- Fr2Mn2BrCl5 (space group Amm2), uniaxial [100] strain of +0.8%: r2SCAN+rVV10 (remark: not the ground state) magnetic moment per atom 1.0 Bohr magnetons per atom
- L12 Ni3Co (space group Pm-3m): HSE06 (remark: without LO-TO splitting) ω_max(Γ) 297 cm-1
- zinc selenide, uniaxial [001] strain of +1.5%: HSE06 calculated bandgap energy 2.4 eV [experimental value: unstrained ZnSe (cubic, F-43m): band gap = 2.6 eV]
- Cu3Al2GaS6 (space group C2/m): PET-OMAD-S (machine-learned potential) bulk modulus B0 78 GPa
- RbLi2BiBr6 (space group R-3): PBEsol C33 18.30 GPa, C44 4.34 GPa, largest normal-mode wavenumber at the simulation cell's Brillouin-zone center 257.5 cm-1, polycrystalline Poisson's ratio ν (Hill average) 0.279, polycrystalline longitudinal sound velocity 2.348 km/s, polycrystalline transverse sound velocity 1.300 km/s
- Ba2LaRuO6 (space group P-1), at a pressure of 8 GPa: PET-OMat-S (machine-learned potential) (remark: not the ground state; doubtful: the cells may differ in a second way, such as a distortion that only some of them made, so their differences needn't come from the stated change) minimum optical phonon frequency ω_min at the Γ point (imaginary modes negative) 57.88 cm-1
- cesium magnesium bromide (space group P6_3/mmc): PET-OMAD-S+D3(BJ) (machine-learned potential) average lattice thermal conductivity at 300 K 0.880 W/(m K), lattice thermal conductivity κ⊥ (normal to c) at 300 K 0.449 W/(m K), c-axis lattice thermal conductivity at 300 K 1.743 W/(m K), κl,avg (300 K, no isotope scattering) 0.891 W/(m K)
- TaAg2In (space group P4mm): MS1 cell volume per atom 18 Å3/atom